{"formula": "Sc2N", "case": "slab model of the (001) surface, t ≈ 7 Å, outermost Sc atoms replaced with Ga", "xc": "vdW-DF3-opt1", "electron work function [eV]": 3.32}
{"formula": "tetragonal AlZnCuPd(110) surface", "sg": "P4mm, No. 99", "case": "t_film = 8.6 Å", "xc": "LDA", "electron work function [eV]": 4.87}